## tetragonal strontium titanium oxide, zirconium dopant on a titanium site, charge 0
r²SCAN results
remark: such values missed their lab check, which had only other elements
ΔE$_{B}$(Sr 3d) relative to the perfect crystal (initial state, mean of 8 atoms 3.4 Å from the defect centre): 0.05 eV
initial-state Ti 2p core-level binding energy shift relative to the pristine crystal for an atom 3.9 Å from the defect center: -0.03 eV
initial-state Ti 2p core-level binding energy shift relative to the pristine crystal for an atom 4.0 Å from the defect center: -0.05 eV